Sr-Cu-In compound SrCuIn (space group C2/m) | r2SCAN | total EPC strength λ 0.398 | conduction-electron mean free path at 300 K 6.708 nm
NaPbIrH6 (space group P3m1) | WC | theoretical band gap E$_g$ 1.8 eV